Calculations on TlSbS2 [C2/c] with PBE yield a hole DOS mass of 1.083 mₑ and an energy separation to the next band at the valence band maximum of 0.03 eV. With a calculation of effective masses (r2SCAN on HSE06's structure, without spin-orbit coupling), we obtain for CdGeSiO5 [C2/c] a hole DOS mass of 10.78 mₑ, an effective hole mass mh* along the direction of largest mass of 36.5 mₑ and a minimum splitting between the top two valence bands near the VBM of 0.09 eV.